DFT results

r²SCAN+rVV10 run on hydroxylated α-Al2O3(0001), with 15.3 bridging OH per nm², band of the bend of OH bonded to two Al (the lower in wavenumber of 2 such; 2 modes per cell) at the reacting site before the step O-H* + RuCp2 → O-Ru(C5H5)* + CpH, 1.4 nm² cell (remark: such values missed their lab check in r2SCAN+rVV10; less sure, as it couples to atoms that were held) finished: intensity-weighted centroid of the harmonic frequencies = 789 cm^-1, vibrational wavenumber in the harmonic approximation with hydrogen exchanged for deuterium = 626 cm^-1
r²SCAN+rVV10 run on hydroxylated (-111) face of monoclinic-phase HfO2 with singly coordinated OH at 2.3 nm⁻² and bridging OH at 2.3 nm⁻², band of the bend of OH bonded to two Hf (the 3rd highest in wavenumber of 4 such; one mode per cell) at the reacting site after the step O-H* + O-Hf(OH)3* → (O)2Hf(OH)2* + H2O (earlier: HfCl4 binds at O-H and loses Cl as HCl, then H2O replaces the grafted group's Cl with OH, releasing HCl (three times)), 1.3 nm² cell (remark: such values missed their lab check in r2SCAN+rVV10; the product may have lower forms) finished: ν̃_harm = 789 cm^-1
r²SCAN+rVV10 run on α-cristobalite SiO2(101) with 4.9 single silanols per nm², band of the torsion of CH3 bonded to C (one mode per cell) at the reacting site after the step O-HfCl3* + tBuOH → O-HfCl2(OtBu)* + HCl (earlier: HfCl4 binds at O-H and loses Cl as HCl), 1.6 nm² cell (remark: such values missed their lab check in r2SCAN+rVV10; the product may have lower forms) finished: ν̃_harm = 311 cm^-1, vibrational wavenumber in the harmonic approximation with hydrogen exchanged for deuterium = 223 cm^-1
r²SCAN+rVV10 run on Ru(0001) with no preadsorbed species, band of the antisymmetric W-F stretch of F bonded to W (one mode per cell) at the reacting site before the step WF4* → WF3* + F* (earlier: WF6 dissociates at its bond to F, then the fragment gives F to the face), 1.0 nm² cell (remark: such values missed their lab check in r2SCAN+rVV10) finished: ν̃_harm = 671 cm^-1
r²SCAN run on periclase (MgO), boron-for-magnesium substitution paired with a scandium-for-magnesium substitution (BMg–ScMg), charge 0, C1 symmetry, local vibrational mode: the 2nd highest of 2, an asymmetric O-B-O stretch (remark: its lab check passed, but had no case like this) finished: ν_harm = 775 cm^-1, harmonic LVM frequency for ¹⁰B instead of ¹¹B at the defect B site = 795 cm^-1
RPBE run on 2H-WSe2, chlorine-for-selenium substitution (ClSe), 2H polytype, at the measured lattice, charge +1, C3v symmetry, local vibrational mode: the only one (remark: may lie within the host's longitudinal optical band) finished: ν_harm = 308 cm^-1
r²SCAN+rVV10 run on bare Rh(111), band of the antisymmetric N-C stretch of CH3 bonded to N (mixed with the rock of CH3 bonded to N; the higher in wavenumber of 2 such; one mode per cell) at the reacting site after the step SiMe3(NMe2) → SiMe3* + NMe2*, 1.0 nm² cell (remark: such values missed their lab check in r2SCAN+rVV10; the product may have lower forms) finished: ν̃_harm = 1132 cm^-1
PBEsol at r²SCAN's lattice run on cubic BAs, carbon-for-arsenic substitution paired with a boron vacancy (CAs–VB), charge 0, C3v symmetry, local vibrational mode: the highest of 5, 2-fold degenerate (remark: another spin is lower in r2SCAN) finished: harmonic mode frequency ω (64-site supercell, Brillouin zone sampled at one point) = 914 cm^-1